Simulation summary

PdNi (#166) | EAM (force field) | V/N: 13 Å3/atom